{"compound": "SrCd2As2O8", "space_group": "R-3", "method": "GGA-PBEsol", "enthalpy of formation [eV/atom]": -1.61}
{"compound": "Ba2AuSb", "space_group": "No. 225", "system": "ε_biax = +4.5% in the (001) plane", "method": "PBEsol on HSE06 bands + SOC", "300 K electron mobility averaged over x, y and z [cm² V⁻¹ s⁻¹]": 239.2, "average electron mobility in the strained plane at room temperature [cm² V⁻¹ s⁻¹]": 290.4, "300 K electron mobility, perpendicular to the plane of strain [cm² V⁻¹ s⁻¹]": 136.6, "μ_p at room temperature (isotropic average) [cm² V⁻¹ s⁻¹]": 63.61, "mean in-plane hole mobility at room temperature (plane of strain) [cm² V⁻¹ s⁻¹]": 38.77, "μ_h (300 K, perpendicular to the strained plane) [cm² V⁻¹ s⁻¹]": 113.3}
{"compound": "CN", "space_group": "No. 58", "system": "ε_biax = +1.6% in the (010) plane", "method": "PBEsol+D3", "remark": "doubtful: the k-points may have missed a band edge, or a crossing of bands", "calculated electronic band gap [eV]": 3.65}
{"compound": "BaCa2LaIr", "space_group": "No. 123", "method": "r²SCAN", "mass per unit volume [g/cm3]": 4.839, "mean nearest-neighbour distance [Å]": 3.077, "cell length a [Å]": 5.835, "c lattice constant [Å]": 5.530, "average distance from the Ir site to its 6 nearest neighbors [Å]": 2.867}
{"compound": "MnAlSn", "space_group": "No. 62", "system": "ε_biax = +1.6% in the (001) plane", "method": "vdW-DF3-opt2", "calculated smallest direct gap [eV]": 0.453}
{"compound": "La4PdPtSi6", "space_group": "No. 5", "method": "MACE-MPA-0 (machine-learned potential)", "v_t (polycrystal) [km/s]": 2.738, "θ_D from the mean sound velocity [K]": 324.3}
{"compound": "full-Heusler LuPd2Sn", "method": "HSE", "calculated electronic band gap [eV]": 0.00, "lab value": "band gap = 0 eV (BiF3 type, a metal, no gap)"}
{"compound": "Au2InPd2Sb", "space_group": "No. 115", "method": "GGA-PBEsol", "electronic DOS in a window of about ±0.2 eV centered on the Fermi energy [states/eV per atom]": 0.536, "stiffness matrix element C11 [GPa]": 107.0, "stiffness matrix element C12 [GPa]": 142.7, "stiffness matrix element C13 [GPa]": 97.27, "stiffness matrix element C33 [GPa]": 151.6, "stiffness matrix element C44 [GPa]": 33.80}
{"compound": "gallium bismuthide", "space_group": "No. 225", "method": "HSE", "remark": "without LO-TO splitting", "highest phonon wavenumber at q = 0 (without LO–TO splitting) [cm⁻¹]": 108}
{"compound": "MgZr2Ti", "space_group": "No. 123", "method": "HISS+SOC", "calculated electronic band gap [eV]": 0.00}
{"compound": "CuNi3", "space_group": "Fmmm", "method": "SevenNet-l3i5 (machine-learned potential)", "volume [A^3/atom]": 11.0}
{"compound": "Ta3TiV2Cu2", "space_group": "No. 25", "method": "r2SCAN+D3(BJ)", "volume [A^3/atom]": 15.0}
{"compound": "RbAgMg2Sb2", "space_group": "No. 99", "method": "GGA-PBEsol", "remark": "doubtful: the cell and its end members may not have kept one structure", "E_mix (ref. RbMgSb and AgMgSb, both P4/nmm) [meV/atom]": 56.55}
{"compound": "Ba2PtO4", "space_group": "No. 65", "method": "GGA-PBEsol", "lowest Γ-point phonon frequency excluding acoustic modes (imaginary reported as negative) [cm⁻¹]": 64.58}
{"compound": "YGaAl2N4", "space_group": "No. 25", "system": "uniaxial [010] strain of +1.2%", "method": "GGA-PBEsol", "volume [A^3/atom]": 12.3}
{"compound": "Pt5Au", "space_group": "P4/mmm", "method": "r²SCAN", "electronic DOS in a window of about ±0.2 eV centered on the Fermi energy [states/eV per atom]": 1.366, "polarization-averaged intraband plasma energy [eV]": 6.305, "free-carrier plasma energy in the ab plane [eV]": 6.694, "ħω_p,c [eV]": 5.444, "direction-averaged ρλ [10⁻¹⁶ Ω m²]": 6.259, "product of resistivity and electron mean free path in the ab plane [10⁻¹⁶ Ω m²]": 5.354}